* Al2CaSiN4 (space group Pmn2_1): DFT-r2SCAN elastic tensor component C44 72.0 GPa, elastic tensor component C55 118 GPa, elastic tensor component C66 109 GPa